Calculated properties

Within PBEsol, a superlattice of alternating rutile TiO2 and HfO2 layers in the (100) orientation (1 and 1 cation planes in turn, stress-free, space group Cmm2, the ideal rutile cell's axes) (remark: not checked against measurements; its symmetry isn't settled) is found to have a lattice parameter a of 4.706 angstrom, a lattice parameter b of 4.706 angstrom, a lattice parameter c of 3.125 angstrom, a cell volume per formula unit of 34.58 Å³ and a largest absolute difference between a cell angle and 90° of 1.3 deg.
Si_i in Ru2Si (Pnma) was studied in LAK + defect scattering theory (remark: not checked against measurements; a host atom left its site as it relaxed; may depend on the cell's size), where its orientationally averaged specific residual resistivity (dilute limit) equals 83.1 μΩ cm per at.%.
Te grain-boundary diffusion in fcc Ag along the Σ5 (310)[001] symmetric tilt boundary was studied in PBEsol (remark: the same calculation in r2SCAN missed its lab check), where its [001] diffusion activation energy, migration plus any defect formation equals 0.96 eV, its [1-30] diffusion activation energy, migration plus any defect formation equals 1.14 eV, its change in diffusion activation energy from bulk to boundary (direction of lowest activation energy) equals -0.49 eV and its difference between grain-boundary and bulk activation energies plus segregation energy (lowest-barrier direction) equals -1.19 eV.
Within LAK with a full core hole on r²SCAN geometries, an O atom (of a hydroxyl; neighbours In at 2.09 Å (which has 5 O), Zn at 2.21 Å (5 O), In at 2.24 Å (6 O); H at 1.005 Å; 1.0 Å from the defect) at interstitial H (charge +1; as a hydroxyl; nearest metals In at 2.5 Å, In at 2.7 Å, In at 2.7 Å, Zn at 2.8 Å and Zn at 2.9 Å) in amorphous In-Zn-O with In:Zn = 1:1 (broadening of 1 eV, energy axis shifted so the ZnO peak matches experiment) (remark: not checked against measurements; a learned potential made the glass; includes a lasting rearrangement of the glass) is found to have an O K-edge peak absorption cross section (single peak) of 1.38 Mb.
anatase TiO2:La,F (1 La replacing Ti, 1 F replacing O, 8-formula-unit cell) (most stable configuration found, fully relaxed cell, monoclinic Cm, parent anatase axes with a ≤ b, monodomain, constant strain, T = 0 K) was studied in LDA (remark: the same calculation in r2SCAN+rVV10 missed its lab check; a very soft mode makes the permittivity uncertain along one axis; functionals give different space groups; the cell is polar, so this may be a frozen ferroelectric's response), where its mean static dielectric constant ε_0 equals 46.0, its static relative permittivity along the a axis equals 31.7, its static relative permittivity along the b axis equals 80.3 and its static dielectric constant along c equals 26.0.
Within rev-vdW-DF2, a van der Waals stack of two identically oriented H-MoTe2 monolayers arranged as AbA BcB (layers pressed together at 0.5 GPa, registry given from bottom to top, anions as capital letters) (remark: not checked against measurements) is found to have a vacuum-aligned VBM (upper-side vacuum) of -5.031 eV and a conduction band minimum relative to the top vacuum level of -4.082 eV.
Within ωB97M-V/SMD//B3LYP-D4, the first intermediate in the aqueous cleavage of the Ge-O bond of Ge(OH)3-OSiH3 (a cluster model of SiGe's oxide) by two HF (3 further explicit waters, etchant at 1 mol/L, its parts already together, associative path; at this point: adduct) is found to have a Ge-O Wiberg bond order (bond to the leaving group) of 0.71, a charge of the central Ge in Knizia's intrinsic atomic orbital scheme of 1.78 e, a leaving-oxygen IAO charge of -0.98 e and a Ge-F Wiberg bond order (new bond) of 0.49.
Within HSE06, tetragonal (P42/nmc) ZrO2 with In on 3.12% of the cation sites and Nb on 3.12% of the cation sites (stress-free, one quasi-random Zr30InNbO64 cell) (remark: the same calculation in r2SCAN+rVV10 missed its lab check) is found to have a tr(ε^S)/3 (static, relative) of 57.8, a smallest eigenvalue of the static ε_r tensor at zero strain change of 18.4, an intermediate principal component of the static permittivity tensor (clamped) of 75.0 and a largest principal static dielectric constant at fixed strain of 79.9.
Within rev-vdW-DF2, HCl adsorbed on Ru(0001) precovered with 7.9 Cl per nm² (1.02 nm² cell) is found to have a Cl–H bond distance in the adsorbate of 1.30 angstrom.
Within B3LYP-D4/C-PCM with no outer waters, the uncharged aqueous species [VO2(H2PO4)(H2O)3] (distorted octahedral, singlet, ligand bound by 1 phosphoryl O, protonated at phosphoryl O ×2; ligand, in any protonation state: phosphate) is found to have a max. harmonic vib. freq. of 3835 cm⁻¹.
An O atom (bonded to C, and to Mo of the surface) of intact adsorbed Mo(CO)6 on clean Mo(110) (surface coverage 0.89 nm⁻²) was studied in RPBE ΔSCF on r²SCAN+rVV10 geometries (remark: not checked against measurements; partly dissociated, with a bond stretched by over 18%), where its core-level shift (CLS) of O 1s, after addition of the surface's pre-adsorption work function, with respect to O bound to C in the free hexacarbonylmolybdenum(0) molecule equals -4.06 eV.
the aqueous cleavage of the Si-Si bond of Si(BH3⁻)(SiH3)(OH)-SiH3 (a cluster model of silicon with boron) by HF (3 further explicit waters, etchant at 1 mol/L, direct path with no adduct) was studied in ωB97M-V/SMD//B3LYP-D4 (remark: this method missed its lab check; the change with temperature is unreliable), where its effective activation Gibbs energy at 80 °C (maximum rise above the lowest preceding minimum, reactants included) equals 107.8 kJ/mol and its log₁₀(k_TST/s⁻¹) per bond (80 °C, [etchant] = 1 M) equals -3.1.
A nearest-neighbor O_i–P_Ge pair in zinc-blende Si0.5Ge0.5 (F-43m) (an ordered alloy, charge +1, atom: P with 4 Si at 2.29 to 2.37 Å and 1 O at 2.80 Å, part of the defect) was studied in HSE06 ΔSCF on r²SCAN geometries (remark: such values missed their lab check, which had only other elements; one k-point can split like atoms by about 0.3 eV), where its P 2p XPS chemical shift vs. P on the Ge site (q = +1) equals -0.23 eV.
Within PBEsol + Landauer transport, the fcc Ir(111) / 1 atomic plane of bcc Ta(110) / fcc Ir(111) junction (stack listed bottom to top, 6:5:6 surface unit cells, maximum strain 0.9%, twist between close-packed rows of successive crystals 19° then 19°, leads aligned) (remark: the same calculation in r2SCAN missed its lab check on sharp joins of pure metals; an idealized interface) is found to have an AR of 0.947 fΩ m², an average probability of electron reflection of 64.5 % and a Landauer conductance per unit area of 0.6809 ×10¹⁵ S/m².
A Ti atom (bonded to 1 O at 2.05 Å and 5 N at 2.07 to 2.23 Å; in the electrode's outer plane) in a stack of monoclinic HfO2(010) between TiN(001) electrodes was studied in LAK ΔSCF on r²SCAN geometries (remark: atoms' shifts narrowly missed their lab check; one small model of the interface; the stack has a lower, rebuilt form), where its BE(Ti 2p3/2) from the Fermi level after calibration against a single measured line equals 455.52 eV and its Ti 2p chemical shift from the mean binding energy in the electrode interior equals 0.56 eV.
The reaction O-H* + Hf(MeCp)2Me(OMe) → O-Hf(MeCp)2Me* + MeOH (Hf(MeCp)2Me(OMe) = methoxo(methyl)bis(methylcyclopentadienyl)hafnium) at a full inhibitor layer of bis(dimethylamino)dimethylsilane (bound by SiMe2(NMe2)2 + H* → SiC4H12N* + C2H7N; 1.7 per nm²), less one molecule per cell, on amorphous HfO2 with 6.7 OH per nm² (1.19 nm² cell) was studied in r²SCAN+rVV10 (remark: one patch of a glass that a learned potential made), where its reacting H-O distance at the transition state (shorter of two) equals 1.04 angstrom, its d_long(H-O) of the reacting pairs at the TS equals 1.48 angstrom, its reacting Hf-O distance at the transition state (shorter of two) equals 2.17 angstrom and its d_long(Hf-O) of the reacting pairs at the TS equals 2.73 angstrom.